Computed values

RPBE run on LaYAl2O6 [P4/mmm] (remark: doubtful: it includes the strain energy of another functional's geometry) finished: formation enthalpy = -3.1 eV atom⁻¹
WC run on VTi2HfO8 [P-4m2] (remark: doubtful: it includes the strain energy of another functional's geometry) finished: formation enthalpy = -3.0 eV atom⁻¹
PET-MAD-S 1.6 (machine-learned potential) run on HfZr2Ta2N5 [R-3m] finished: formation enthalpy = -1.6 eV atom⁻¹
DFT (PBE) run on NiTi2B2 [Cmcm] finished: formation enthalpy = -0.7 eV atom⁻¹
PBEsol+SOC run on Al6WTi [Cmmm] (remark: doubtful: it includes the strain energy of another functional's geometry) finished: formation enthalpy = -0.3 eV atom⁻¹
rSCAN run on Al2InSc3N6 [C2] (remark: doubtful: it includes the strain energy of another functional's geometry) finished: formation enthalpy = -1.4 eV atom⁻¹
DFT (PBEsol) run on CuCoMn2Ge2 [P-6m2] finished: formation enthalpy = -0.1 eV atom⁻¹
DFT (PBEsol) run on Sn2SSe [C2/m] finished: formation enthalpy = -0.4 eV atom⁻¹
MACE-MPA-0 (machine-learned potential) run on Zn2Nb [Fd-3m] finished: formation enthalpy = -0.2 eV atom⁻¹
PW91 run on ordered Ga0.5In0.5As [P4/mmm] (remark: doubtful: it includes the strain energy of another functional's geometry) finished: formation enthalpy = 0.1 eV atom⁻¹
DFT (PBEsol) run on In3N2As [Imm2] finished: formation enthalpy = 0.0 eV atom⁻¹
DFT (PBEsol) run on FeAuGa2 [P4/mmm] finished: formation enthalpy = -0.1 eV atom⁻¹